DFT results

gaseous Ti(OMe), name: methoxotitanium
functional: B2GP-PLYP-D3(BJ)//ωB97X-D3(BJ)
remark: not checked against measurements
anion vertical electron detachment energy (VEDE): 0.75 eV

*POF3 → *PF3 + *O over Mo(110)
functional: rev-vdW-DF2
length of the breaking O-P bond in the transition state: 1.81 Å
magnitude of the TS imaginary frequency with the slab atoms held fixed: 82 1/cm
net Bader charge of the adsorbate at the transition state: -1.26 e
ZPE correction to the forward barrier: -0.01 eV

an intermediate of the gas-phase oxidative addition Pt(CH3)2 + N2H4 → Pt(CH3)2(NH2)2, singlet, with both the old and the new bonds
functional: ωB97M-V//ωB97X-D3(BJ)
remark: not checked against measurements
relative enthalpy at 298 K (vs. separated reactants): -76.0 kJ mol⁻¹

sinoite (disilicon dinitride oxide), substitutional aluminum on the silicon site (AlSi), total magnetization (μB): 2 for q = +1, 1 for q = 0
functional: HISS
remark: such values missed their lab check
accepting-mode phonon energy ħΩ for charge state +1, along the +1/0 configuration coordinate: 65 meV
energy released on relaxing charge state 0 from the equilibrium geometry of charge state +1 to its own: 1.22 eV
Huang–Rhys factor in charge state 0, starting from the geometry of charge state +1: 15
accepting-mode phonon energy ħΩ for charge state 0, along the +1/0 configuration coordinate: 74 meV
emission bandwidth at 0 K for electron capture by a center of charge +1: 0.74 eV

removal of a neutral NH2 fragment from MoF(NH2)⁺ in vacuum to leave MoF⁺
functional: ωB97M-V//ωB97X-D3(BJ)
remark: not checked against measurements
fragmentation energy at 0 K: 3.65 eV

niobium arsenide (NbAs) (#109), freestanding (001) thin film (t = 1.77 nm), 12 atomic planes, different top and bottom terminations (top: Nb), ordered array of 8.3 F adatoms per nm² on the upper surface, at 300 K, current flow in the better-conducting in-plane ⟨100⟩ direction
functional: PBEsol on rescaled r2SCAN geometries
remark: not checked against measurements
ballistic conductance per unit width G/W: 8.14 G₀/nm
conductance per unit cross-section in the ballistic limit: 0.360 ×10¹⁵ S/m²
ballistic conductance per area normalized to the bulk value: 6.62
conductivity relative to bulk at the same constant relaxation time: 5.13
ballistic conductance normalised by that of the bare film for the same transport direction: 1.06

Os–Pb pair (neutral atoms, isolated), lowest-energy electronic solution found, interaction potential in units of the bare nucleus–nucleus Coulomb energy
functional: scalar-relativistic r2SCAN
remark: not checked against measurements
Coulomb screening function at an internuclear distance of 1 Å: 0.00405
Coulomb screening function at an internuclear distance of 1.1 Å: 0.00285

wurtzite GaN, 180° DW, (21-30) wall plane, V_Ga at the wall, an IDB* broken by a kink at every 2.5 cells, which steps forward by shifting these kinks along, carrying one defect of charge -3 on every 87 Å² of wall
functional: HSE06 on r2SCAN+rVV10 geometries
remark: not checked against measurements
Eb of the pristine domain wall (same wall area): 1.137 eV

Si0.5Ge0.5(100)-(2×1), with one H on each dimer atom, C atom (in C4F6; bonded to 2 F and C, and to Si of the surface) of reacted hexafluorobutadiene (inserted into a surface Ge-Si bond), coverage 0.82 per nm²
functional: HSE06 ΔSCF on r2SCAN+rVV10 geometries
remark: its lab check passed, but had no case like this; one random arrangement of the alloy; other products may be lower
C 1s core-level binding energy (CLBE, from the surface's pre-adsorption vacuum level, aligned to one measured peak): 293.81 eV

clean W(110), reaction HfCl4 → HfCl3* + Cl* at a full inhibitor layer of 1-hexyne (bound by BuCCH → C6H9* + ½ H2; 5.4 per nm²), cell footprint 1.48 nm², gas pressure set to 10 Pa
functional: transition-state theory on r2SCAN+rVV10
remark: not checked against measurements; from a constrained structure, not a true saddle; other bonds change too; the inhibitors move aside, over an unknown barrier; the top may be a constrained point on the way into the layer; with estimated vibrations
log10 of the reverse rate constant in s⁻¹ at 250 °C: 7.9

substitutional tin on the indium site with additional hydrogen in the vicinity of the amorphous Al2O3/bixbyite In2O3(001) interface, depth into In2O3 (bixbyite) from interface 1: 0.9 Å
functional: hybrid DFT (HSE06)
remark: one site in one model; one charge is only metastable; this method missed its lab check
(+2/0) charge-transition level measured from the valence-band top of bixbyite In2O3: 3.35 eV

amorphous phase of In-Ga-Zn-O with 2:1:2 cation stoichiometry, Zn atom (bonded to 4 O; 1.97 Å from the defect) at an O vacancy (charge 0; the missing O was bonded to 2 Ga and 1 Zn; nearest metals Ga at 1.4 Å, Ga at 1.7 Å, Zn at 2.0 Å, Zn at 3.0 Å and In at 3.2 Å)
functional: LAK on r2SCAN geometries
remark: such values missed their lab check; a learned potential made the glass
⁶⁷Zn NMR quadrupolar coupling parameter C_Q: 17.7 MHz

wurtzite-structure ZnO containing 8.33 at.% lithium and 8.33 at.% gallium relative to total cations, no applied stress, one SQS realization with cell contents Zn40Li4Ga4O48
functional: hybrid DFT (HSE06)
remark: the same calculation in r2SCAN+rVV10 missed its lab check
ε∞ (E ⊥ c): 3.62
high-frequency dielectric constant parallel to the c axis: 3.67

aqueous cleavage of the As-O bond of As(OH)2-OAs(OH)2 (a cluster model of the native oxide of a III-V compound of As) by H3PO4, extra explicit H2O: 3, etchant: 1 mol/L, pathway: direct, no adduct
functional: ωB97M-V/SMD//B3LYP-D4
remark: this method missed its lab check; the change with temperature is unreliable
activation free energy at 80 °C (largest rise from the reactants or any earlier minimum): 68.9 kJ mol⁻¹
base-10 logarithm of the per-bond Eyring rate in s⁻¹ at 80 °C and an etchant concentration of 1 mol L⁻¹: 2.7
activation free energy at 160 °C (largest rise from the reactants or any earlier minimum): 82.4 kJ mol⁻¹
base-10 logarithm of the per-bond Eyring rate in s⁻¹ at 160 °C and an etchant concentration of 1 mol L⁻¹: 3.0

ZrO2:Y (Pca2₁, 6.25% cation-site substitution, 1.56% of O sites vacant for charge balance), lattice-matched to the polar phase's (111) plane under -2% biaxial strain, own minimum-energy orientation, cation disorder from a single Zr30Y2O63 SQS
functional: DFT-LDA
remark: not checked against measurements
energy difference from the polar Pca2_1 film, E − E_film(Pca2_1): -0.6 meV per formula unit

hydroxylated monoclinic ZrO2 (-111) surface with a bridging OH density of 4.5 nm⁻², reaction O-H* + Hf(MeCp)2Me2 → O-Hf(MeCp)2Me* + CH4 (Hf(MeCp)2Me2 = dimethylbis(methylcyclopentadienyl)hafnium), cell footprint 1.33 nm², gas pressure set to 10 Pa
functional: transition-state theory on HSE06-D3(BJ)//r2SCAN+rVV10
remark: r2SCAN+rVV10 missed its lab check on sticking probabilities; a lower path may exist
log10(net TOF / s⁻¹) at 150 °C, without competing reactions: 4.1
log10(net TOF / s⁻¹) at 250 °C, without competing reactions: 4.1
log10(net TOF / s⁻¹) at 350 °C, without competing reactions: 4.0
log10(net TOF / s⁻¹) at 450 °C, without competing reactions: 3.7

dissociation of adsorbed Ir(cyclo[CCH2CH2CHCHCH2CH2CH]) into Ir* and cyclo[CCH2CH2CHCHCH2CH2CH]* on Ir(211)
functional: rev-vdW-DF2
remark: this method puts whole depositions too far uphill
energy of reaction with all species adsorbed separately: 0.36 eV

Zn in place of one Si atom 1.9 Å below the Si-terminated NbSi2(10-12) surface
functional: RPBE on rescaled rev-vdW-DF2 geometries
remark: the same calculation in rev-vdW-DF2 missed its lab check on pure metals
Zn-for-Si substitution energy vs. solid zinc and silicon: 1.40 eV
energy of segregation from the corresponding site 4.1 Å deep to this site (negative if favorable): 0.24 eV

capacitor at V = 0 (film: wurtzite Al0.67Sc0.33N (0001), both electrodes: TiC (111) with C termination), 8 cation monolayers, zigzag-chain minority-cation order, rs-TiC epitaxially strained to the film, single-domain state
functional: LDA on r2SCAN+rVV10 geometries
remark: not checked against measurements; the electrode is strained by up to 7.1%; an electrode reconstructed; an interface reacted; a band edge is near the Fermi level in r2SCAN+rVV10, so carriers may spill into the film
out-of-plane electric field in the film (negative when opposite to the polarization): -7.8 MV/cm

Rb–Mo pair (neutral atoms, isolated), lowest electronic state identified
functional: scalar-relativistic r2SCAN
E(next) − E(lowest) for the electron configurations found at R = 0.5 Å: 0.46 eV
E(next) − E(lowest) for the electron configurations found at R = 0.7 Å: 0.62 eV
E(next) − E(lowest) for the electron configurations found at R = 0.8 Å: 0.15 eV
E(next) − E(lowest) for the electron configurations found at R = 0.9 Å: 0.07 eV
E(next) − E(lowest) for the electron configurations found at R = 1 Å: 0.29 eV
E(next) − E(lowest) for the electron configurations found at R = 1.1 Å: 0.26 eV

reaction Ru(CH3C(O)CHC(CH2)O)(acac)2* → Ru(acac)2* + CH3C(O)CHC(CH2)O* on Ru(10-15), acac: acetylacetonate
functional: harmonic transition-state theory on rev-vdW-DF2
remark: this method missed its lab check on barriers
log10 of the forward rate constant in s⁻¹ at 200 °C: 6.9
log10 of the forward rate constant in s⁻¹ at 300 °C: 8.2
log10 of the forward rate constant in s⁻¹ at 400 °C: 9.1
log10 of the reverse reaction rate per site in s⁻¹ at unit coverages and 300 °C: -2.8

reactant complex of the gas-phase reaction HfCp2Cl2 + Si(OH)(CH3)(OSiH3)2 → Hf(OSi(CH3)(OSiH3)2)CpCl2 + CpH, singlet; second reactant: a molecular model of a silanol beside a methyl; surface modeled: a low-k organosilicate
functional: ωB97X-D3(BJ)
interatomic distance R(Hf-C) for the bond cleaved during the reaction: 2.47 Å
hafnium-carbon bond order from Mayer analysis for the bond that the reaction breaks: 1.87
interatomic distance R(H-O) for the bond cleaved during the reaction: 0.97 Å
hydrogen-oxygen bond order from Mayer analysis for the bond that the reaction breaks: 0.87
Hf–O separation for the bond created by the reaction: 3.93 Å
Mayer bond order of the new Hf–O bond made by the reaction: 0.05

zinc-blende gallium arsenide (#216), substitutional manganese on the gallium site (MnGa), lowest-energy structure taken separately for each charge
functional: hybrid DFT (HSE06)
relaxation volume in charge state 0: 4.2 Å³
strain derivative of the formation energy in charge state 0 under tensile biaxial strain in the (001) plane: -22 meV/%
strain sensitivity of the defect formation energy under [110] uniaxial tensile stress, signed minimum over orientations (q = 0): -33 meV/%
strain sensitivity of the defect formation energy under [110] uniaxial tensile stress, signed maximum over orientations (q = 0): 12 meV/%

gaseous CoHF, name: fluorohydridocobalt
functional: ωB97X-D3(BJ)
ZPE: 0.202 eV

Ti2Ag (#139), r2SCAN lattice parameters and atomic positions
functional: DFT (r2SCAN)
(ρ₀λ)_a, constant mean free path: 17.8 ×10⁻¹⁶ Ω m²
product of bulk resistivity and electron mean free path for current along c, with constant mean free path: 10.8 ×10⁻¹⁶ Ω m²
ratio λ/⟨σ⟩ of mean free path to direction-averaged conductivity (constant λ): 14.6 ×10⁻¹⁶ Ω m²

hydrogenated amorphous silicon carbonitride (a-SiCN:H, 21 at.% H, Si46N32C26H28 cell), reaction Si-C + H2O → Si-OH + H-C of one molecule with one Si-C bond, at one 1.92 Å bond picked as typical, with the attacked Si bonded to 1 H, 1 N and 2 C, and the leaving C to 4 Si at angles of 97°, 111° and 119° to the bond
functional: transition-state theory on r2SCAN+rVV10
remark: not checked against measurements; the glass is a bond-switching model; no tunnelling or back reaction
log₁₀(k0/s⁻¹) at 25 °C, with the zero-point term absorbed into the prefactor k0: 14.5
log₁₀(k0/s⁻¹) at 400 °C, with the zero-point term absorbed into the prefactor k0: 13.7
log₁₀(k0/s⁻¹) at 900 °C, with the zero-point term absorbed into the prefactor k0: 13.4

aqueous-phase ligand substitution [Ni(H2O)6]²⁺ + C3H2O4²⁻ → [Ni(C3H2O4)(H2O)4] + 2 H2O, ligand, in any protonation state: malonate
functional: PBE0-D3(BJ)/SMD//B3LYP-D4 with no outer waters
remark: the same calculation in ωB97M-V/SMD missed its lab check; the method's mean absolute error on like measurements is 8.8 log units
log K for binding at 25 °C: 14.9

substitutional tungsten on the sulfur sublattice of an unsupported 2H-WS2 monolayer at 4% tensile biaxial strain
functional: r2SCAN+rVV10
remark: not checked against measurements
neutral defect formation energy referenced to bcc W and α-S: 6.74 eV
neutral defect formation energy (W-rich): 5.54 eV
neutral defect formation energy (S-rich): 9.13 eV

surface step cyclo[CH2CH2CH2CH2CHCH]* → cyclo[CH2CH2CH2CHCHCH]* + H* on the Si-terminated C54-TiSi2(111) surface
functional: r2SCAN+rVV10//rev-vdW-DF2
remark: the same calculation in rev-vdW-DF2 missed its lab check
forward barrier Ea,fwd, referenced to the adsorbed reactant: 1.16 eV
energy of the activated complex relative to the reactant in the gas phase: 0.24 eV

polar orthorhombic (Pca21) HfO2 with Y on 12.5% of the cation sites and compensating vacancies on 3.12% of the O sites, stress-free, one quasi-random Hf28Y4O62 cell, lowest unconstrained path found for polarization reversal in 32 formula units
functional: DFT-LDA
remark: not checked against measurements; its saddle is one of uniform reversal
switching barrier Eb: 30.9 meV per formula unit

the reaction Mo(Cp)* → Mo* + (Cp)* on Si-terminated tetragonal MoSi2(112)
functional: r2SCAN+rVV10//rev-vdW-DF2
remark: the same calculation in rev-vdW-DF2 missed its lab check; a much lower path may exist
forward barrier Ea,fwd, referenced to the adsorbed reactant: 3.18 eV

the reaction SiHF* → SiH* + F* on Si-terminated Mo3Si(110)
functional: harmonic transition-state theory on RPBE//rev-vdW-DF2
log10 of the forward rate constant in s⁻¹ at 200 °C: 5.2
log10 of the forward rate constant in s⁻¹ at 300 °C: 6.5
log10 of the forward rate constant in s⁻¹ at 400 °C: 7.5
log10 of the reverse reaction rate per site in s⁻¹ at unit coverages and 300 °C: 7.3